r2SCAN run on Ti3Nb13 (Amm2) finished: mean Ti Bader volume = 12.8 Å3, mean Nb Bader volume = 19.0 Å3